Calculated properties

NaTaS3 (Pnma, orthorhombic), at 3 GPa | HISS | mean atomic volume: 19.6 Å³ per atom
C12H8Br2AgN4 (P-1, triclinic) | vdW-DF-cx (remark: doubtful: it includes the strain energy of another functional's geometry) | formation energy: 0.08 eV per atom